{"compound": "Ru(dmbd)(CO)3 adsorbed on Al/Ru-terminated RuAl(110)", "system": "dmbd: 2,3-dimethylbutadiene", "method": "r2SCAN+rVV10//rev-vdW-DF2", "remark": "the same calculation in rev-vdW-DF2 missed its lab check; some starts fell apart, so it may be short-lived; the slab's lower magnetic state isn't used", "adsorption energy (negative if bound) [eV]": -3.58, "formation energy (against Ru(s), CH4(g), H2O(g) and H2(g)) [eV]": 9.06}
{"compound": "adsorbed C2H6 on Si(111):Cl with every surface Si site bearing one Cl", "system": "molecular adsorbate, areal density 0.87 nm⁻²", "method": "r2SCAN+rVV10", "remark": "not checked against measurements", "adsorption energy (negative if bound) [eV]": -0.16}